Computed values

r²SCAN+rVV10//rev-vdW-DF2 gives the reaction HI* → H* + I* on Ru(0001) precovered with 3.1 Me-amd per nm² (1.59 nm² cell, Me-amd: N,N'-dimethylacetamidinate) (remark: not checked against measurements) a reaction energy E_rxn, non-interacting separate adsorbates of -2.67 eV. RPBE//rev-vdW-DF2 predicts that the reaction Al(CH3)2(Cp)* → Al(CH3)2* + (Cp)* on Al-terminated Ni2Al3(10-11) (remark: this method puts whole depositions too far uphill; an adsorbate's ring lies on the surface, and has nearly left its metal) has a reaction energy E_rxn, non-interacting separate adsorbates of -0.71 eV.